Calculated properties

- SrScIn (P4/nmm), (100) surface plane, d_slab = 12.3 Å: r2SCAN surface energy 0.93 J/m²
- CaPdIn5 (P4/mmm), neutral Pd vacancy, 28-atom cell: HISS density of states within about 0.4 eV of the Fermi level 0.308 states/eV per atom
- GeAs₂Te₄ (R3̄m), Fe replacing Ge (Fe_Ge), 1/4 substitution: r2SCAN+rVV10 (remark: doubtful) calculated gap between filled and empty levels 0.289 eV
- Bi₂SbTe (R3̄m): PET-MAD-S 1.6 (machine-learned potential) (remark: doubtful: it relaxed to a cell whose proportions differ from the given one's by over 8%) shear modulus (Hill average) 20.44 GPa, Young's modulus (Hill average) 54.80 GPa, elastic constant C11 84.95 GPa, elastic constant C12 35.35 GPa, elastic constant C13 51.01 GPa, elastic constant C33 71.09 GPa
- ZrSn₃S₈ (P3̄m1), Br replacing S (Br_S) (site 4 of 4), 1/24 substitution: rev-vdW-DF2 (remark: doubtful) calculated widest gap near the Fermi level 0.576 eV
- ordered MgIn₀.₅Al₁.₅O₄ (C2/m), neutral Al monovacancy (V_Al) (6-fold site), vs. pure elements, 28 atoms/cell: vdW-DF-cx (remark: doubtful: it includes the strain energy of another functional's geometry) formation energy 12.15 eV
- Fe₂Co (P3̄m1), (112̄0) surface plane, d_slab = 7.9 Å: HSE06 magnetic moment 2.59 μB per atom
- alpha-NiS, ε_biaxial = -1.5%, strain plane (0001): r2SCAN density of states within about 0.4 eV of the Fermi level 0.700 states/eV per atom
- KAg₃ZrSe₂S₂ (Cmm2): r2SCAN formation energy -0.90 eV per atom
- KBiS₂ (P3̄m1): MS1 (remark: doubtful: it includes the strain energy of another functional's geometry) formation energy -0.78 eV per atom
- Pb3S2Se (P4/mmm), neutral Se vacancy, 24-atom cell, from the pure elements: HSE06 (remark: doubtful: it includes the strain energy of another functional's geometry) formation energy 1.99 eV
- Ta₅Rh₄Pd (P4/mmm), (101) surface plane, d_slab = 11.2 Å: vdW-DF3-opt2 (remark: doubtful: it includes the strain energy of another functional's geometry) surface energy 2.88 J/m²
- NbIr5Ga4 (P4/mmm): r2SCAN+D3(BJ)+SOC density of states within about 0.2 eV of the Fermi level 0.274 states/eV per atom
- Dy₃PdIn₅ (P6̄2m): PBEsol density of states within about 0.4 eV of the Fermi level 1.930 states/eV per atom, spin polarisation near the Fermi level -78.43 %, largest spin moment on one atom 4.601 μB
- K₂WO₃S (P1̄): HISS calculated widest gap near the Fermi level 5.219 eV, calculated gap between filled and empty levels 5.219 eV
- Cr₂CoC (Pnma), (010) surface plane, d_slab = 9.7 Å: mBEEF (remark: doubtful) density of states within about 0.2 eV of the Fermi level 0.698 states/eV per atom, spin polarisation near the Fermi level 58.05 %, largest spin moment on one atom 2.920 μB
- ordered In₀.₅Ga₀.₅P₀.₂₅As₀.₇₅ (Amm2), Ti replacing In (Ti_In), 1/8 substitution: SevenNet-l3i5 (machine-learned potential) substitution energy -0.40 eV
- Ag₂GeS₂Te (Imm2), (100) surface plane, d_slab = 8.3 Å: r2SCAN calculated smallest direct gap 1.311 eV
- Ga₄Al₂P₃Sb₃ (P3m1), Zn replacing Ga (Zn_Ga) (site 4 of 4), 1/12 substitution: HISS calculated widest gap near the Fermi level 0.496 eV, calculated gap between filled and empty levels 0.000 eV
- Ta₄In (C2/m), (100) surface plane, d_slab = 13.5 Å: HSE06 work function 4.28 eV
- FePt₂Ga (I4/mmm), (100) surface plane, d_slab = 3.9 Å: PBEsol density of states within about 0.2 eV of the Fermi level 0.857 states/eV per atom, largest spin moment on one atom 3.225 μB
- Hf₄Zr₂MnZn₅ (Cm): PBEsol density of states within about 0.4 eV of the Fermi level 0.518 states/eV per atom, energy of mixing from Zr6MnZn5 and Hf6MnZn5 in the Immm structure 1.472 meV/atom
- Ti₃Fe₂Al (P4/mmm), (101) surface plane, d_slab = 8.3 Å: EAM (force field) surface energy 1.63 J/m²
- Ba5CaMg4 (P4/mmm), (101) surface, 12.7 Å film: HSE06 work function 2.67 eV
- Ti₅Se₄ (I4/m), Fe replacing Ti (Fe_Ti) (12-fold site), 1/15 substitution: MACE-MPA-0 (machine-learned potential) substitution energy 1.21 eV
- BaNiSnGe₂ (I4mm), (100) surface plane, d_slab = 6.9 Å: BEEF-vdW density of states within about 0.2 eV of the Fermi level 0.639 states/eV per atom
- Ba₂Pt (R3̄m): r2SCAN volume 46.0 Å³ per atom
- SrTa₄O₁₁ (P6₃22), Mg replacing Ta (Mg_Ta) (site 2 of 2), 1/8 substitution: PBEsol net spin moment of the cell 3 μB, largest spin moment on one atom 0.636 μB
- GeSi₁₁ (Fmm2), In replacing Si (In_Si) (site 6 of 8), 1/33 substitution: r2SCAN (remark: doubtful) net spin moment of the cell 0.147 μB, largest spin moment on one atom 0.013 μB
- Mg₂Sc₃Pd₃ (P6₃/mcm), Zr replacing Sc (Zr_Sc), 1/12 substitution: HSE06 substitution energy 0.38 eV
- ZrPd14In (P4/mmm), neutral Pd vacancy (site 5 of 5), 32-atom cell: HSE06 density of states within about 0.4 eV of the Fermi level 0.593 states/eV per atom
- SrScCuTe3 (P21/m), (010) surface, 8.4 Å film: HSEsol calculated smallest direct gap 2.037 eV